Calculated properties

clean Pd(111) surface, surface Pd atom (bonded to H and 9 Pd; level with the adsorbate-free surface's top heavy atom; one of 3 alike) beside the adsorbed product of the step N2H4 → NHNH2* + H* (N2H4 dissociates at a bond to H), coverage 0.95 per nm² by PBEsol ΔSCF on r2SCAN+rVV10 geometries (remark: the product may have lower forms) -> Pd 3d5/2 core-level binding energy (CLBE, Fermi-level reference, aligned to one measured peak) 335.00 eV, Pd 3d5/2 relative binding energy (substrate line set to zero) -0.09 eV